Simulation summary

crystal  method  q at EF = E_VBM + Eg/2 [e]
substitutional Cu on the W site in freestanding 2H-WS₂ monolayer  rev-vdW-DF2  0.00
Cr_Mo+V_Te defect complex in free-standing 2H-MoTe₂ single layer  r2SCAN+rVV10  0.00